Calculated properties

| Compound | Symmetry | Theory | Remark | Formation energy [eV per atom] |
|---|---|---|---|---|
| WHfSe4 | Cm, monoclinic | r2SCAN+rVV10 | doubtful: it includes the strain energy of another functional's geometry | -0.87 |
| 1T-CrTe2 | P-3m1 | optB88-vdW | doubtful: it includes the strain energy of another functional's geometry | -0.13 |